First-principles data

ZrGa (I41/amd) by DFT (r2SCAN) -> heat of formation -0.72 eV/atom